Simulation summary

Within r2SCAN, La4N2S3 (C2/c, monoclinic) is found to have a S a-axis RMS displacement at 298 K of 0.092 angstrom, a root-mean-square displacement of sulfur atoms along b at 298 K of 0.092 angstrom and a 298 K rms displacement ⟨u_c²⟩^(1/2) of sulfur atoms of 0.122 angstrom.

Within r2SCAN, Sr3Sc(BO3)3 (R-3) is found to have a 298 K rms displacement ⟨u_c²⟩^(1/2) of strontium atoms of 0.083 angstrom, a Sr RMS displacement ⊥ c at 298 K of 0.084 angstrom, a 298 K rms displacement ⟨u_c²⟩^(1/2) of scandium atoms of 0.066 angstrom, a Sc RMS displacement ⊥ c at 298 K of 0.071 angstrom, a 298 K rms displacement ⟨u_c²⟩^(1/2) of boron atoms of 0.075 angstrom and a B RMS displacement ⊥ c at 298 K of 0.077 angstrom.

La2ScAlS6 (P2_1/c, monoclinic) was studied in r2SCAN, where its La a-axis RMS displacement at 298 K equals 0.104 angstrom, its root-mean-square displacement of lanthanum atoms along b at 298 K equals 0.086 angstrom, its 298 K rms displacement ⟨u_c²⟩^(1/2) of lanthanum atoms equals 0.097 angstrom, its Sc a-axis RMS displacement at 298 K equals 0.088 angstrom, its root-mean-square displacement of scandium atoms along b at 298 K equals 0.088 angstrom and its 298 K rms displacement ⟨u_c²⟩^(1/2) of scandium atoms equals 0.086 angstrom.

Within r2SCAN+rVV10, MgCdTe2 (Pm) is found to have a Mg a-axis RMS displacement at 298 K of 0.160 angstrom, a root-mean-square displacement of magnesium atoms along b at 298 K of 0.133 angstrom, a 298 K rms displacement ⟨u_c²⟩^(1/2) of magnesium atoms of 0.173 angstrom, a Cd a-axis RMS displacement at 298 K of 0.177 angstrom, a root-mean-square displacement of cadmium atoms along b at 298 K of 0.150 angstrom and a 298 K rms displacement ⟨u_c²⟩^(1/2) of cadmium atoms of 0.163 angstrom.

Within r2SCAN+U, β-KCeF4 is found to have a F a-axis RMS displacement at 298 K of 0.111 angstrom, a root-mean-square displacement of fluorine atoms along b at 298 K of 0.108 angstrom and a 298 K rms displacement ⟨u_c²⟩^(1/2) of fluorine atoms of 0.112 angstrom.

Within r2SCAN+rVV10, ZrSe3 (zirconium triselenide) (P2_1/m, monoclinic) is found to have a Zr a-axis RMS displacement at 298 K of 0.092 angstrom, a root-mean-square displacement of zirconium atoms along b at 298 K of 0.072 angstrom, a 298 K rms displacement ⟨u_c²⟩^(1/2) of zirconium atoms of 0.090 angstrom, a Se a-axis RMS displacement at 298 K of 0.097 angstrom, a root-mean-square displacement of selenium atoms along b at 298 K of 0.102 angstrom and a 298 K rms displacement ⟨u_c²⟩^(1/2) of selenium atoms of 0.110 angstrom.

Within r2SCAN, Ba2CaB2S6 (C2/m, monoclinic) is found to have a B a-axis RMS displacement at 298 K of 0.096 angstrom, a root-mean-square displacement of boron atoms along b at 298 K of 0.101 angstrom, a 298 K rms displacement ⟨u_c²⟩^(1/2) of boron atoms of 0.110 angstrom, a S a-axis RMS displacement at 298 K of 0.111 angstrom, a root-mean-square displacement of sulfur atoms along b at 298 K of 0.116 angstrom and a 298 K rms displacement ⟨u_c²⟩^(1/2) of sulfur atoms of 0.143 angstrom.

LaSiBO5 (P31) was studied in r2SCAN, where its 298 K rms displacement ⟨u_c²⟩^(1/2) of oxygen atoms equals 0.079 angstrom and its O RMS displacement ⊥ c at 298 K equals 0.087 angstrom.

C13H14Cl2CoN2 (Imm2) was studied in r2SCAN+rVV10, where its N a-axis RMS displacement at 298 K equals 0.201 angstrom, its root-mean-square displacement of nitrogen atoms along b at 298 K equals 0.132 angstrom, its 298 K rms displacement ⟨u_c²⟩^(1/2) of nitrogen atoms equals 0.136 angstrom, its H a-axis RMS displacement at 298 K equals 0.214 angstrom, its root-mean-square displacement of hydrogen atoms along b at 298 K equals 0.211 angstrom and its 298 K rms displacement ⟨u_c²⟩^(1/2) of hydrogen atoms equals 0.245 angstrom.

Within r2SCAN, Li5ReO6 (C2/m, monoclinic) is found to have a Li a-axis RMS displacement at 298 K of 0.126 angstrom, a root-mean-square displacement of lithium atoms along b at 298 K of 0.112 angstrom, a 298 K rms displacement ⟨u_c²⟩^(1/2) of lithium atoms of 0.126 angstrom, a Re a-axis RMS displacement at 298 K of 0.059 angstrom, a root-mean-square displacement of rhenium atoms along b at 298 K of 0.058 angstrom and a 298 K rms displacement ⟨u_c²⟩^(1/2) of rhenium atoms of 0.061 angstrom.

LiGe2N3 (Cmc2_1, orthorhombic) was studied in r2SCAN, where its N a-axis RMS displacement at 298 K equals 0.068 angstrom, its root-mean-square displacement of nitrogen atoms along b at 298 K equals 0.067 angstrom and its 298 K rms displacement ⟨u_c²⟩^(1/2) of nitrogen atoms equals 0.067 angstrom.

Within r2SCAN, FeB-type LaSi (Pnma) is found to have a La a-axis RMS displacement at 298 K of 0.082 angstrom, a root-mean-square displacement of lanthanum atoms along b at 298 K of 0.081 angstrom, a 298 K rms displacement ⟨u_c²⟩^(1/2) of lanthanum atoms of 0.084 angstrom, a Si a-axis RMS displacement at 298 K of 0.087 angstrom, a root-mean-square displacement of silicon atoms along b at 298 K of 0.083 angstrom and a 298 K rms displacement ⟨u_c²⟩^(1/2) of silicon atoms of 0.094 angstrom.

YZnPO (R-3m, rhombohedral) was studied in r2SCAN, where its 298 K rms displacement ⟨u_c²⟩^(1/2) of oxygen atoms equals 0.074 angstrom and its O RMS displacement ⊥ c at 298 K equals 0.080 angstrom.

Within r2SCAN, Tb3ONSe2 (C2/m, monoclinic) is found to have a Tb a-axis RMS displacement at 298 K of 0.074 angstrom, a root-mean-square displacement of terbium atoms along b at 298 K of 0.069 angstrom, a 298 K rms displacement ⟨u_c²⟩^(1/2) of terbium atoms of 0.074 angstrom, an O a-axis RMS displacement at 298 K of 0.076 angstrom, a root-mean-square displacement of oxygen atoms along b at 298 K of 0.077 angstrom and a 298 K rms displacement ⟨u_c²⟩^(1/2) of oxygen atoms of 0.081 angstrom.

ordered Ga0.5Al0.5Sb (P-4m2, tetragonal) was studied in r2SCAN+rVV10, where its 298 K rms displacement ⟨u_c²⟩^(1/2) of gallium atoms equals 0.108 angstrom, its Ga RMS displacement ⊥ c at 298 K equals 0.106 angstrom, its 298 K rms displacement ⟨u_c²⟩^(1/2) of aluminum atoms equals 0.104 angstrom, its Al RMS displacement ⊥ c at 298 K equals 0.106 angstrom, its 298 K rms displacement ⟨u_c²⟩^(1/2) of antimony atoms equals 0.098 angstrom and its Sb RMS displacement ⊥ c at 298 K equals 0.099 angstrom.

AlPSe (C2/m, monoclinic) was studied in r2SCAN+rVV10, where its Se a-axis RMS displacement at 298 K equals 0.138 angstrom, its root-mean-square displacement of selenium atoms along b at 298 K equals 0.097 angstrom and its 298 K rms displacement ⟨u_c²⟩^(1/2) of selenium atoms equals 0.143 angstrom.